1. dimerized Si(100)-(2×1) with one terminal Si-F bond per dimer atom, etch step (*Si)2(*SiF)Si• + XeF2(g) → (*Si)2(*SiF)SiF + XeF(g) (the dangling bond taking F from XeF2), supercell cross-section 1.18 nm²: HSE06-D3(BJ)//r²SCAN+rVV10 with a ωB97M-V cluster correction (remark: not checked against measurements) pre-reaction adsorption energy (negative = favorable) -0.54 eV, overall reaction energy (isolated reactants to isolated products) -3.40 eV, reaction energy before product desorption (relative to isolated reactants) -3.55 eV, desorption energy E_des of the volatile product 0.14 eV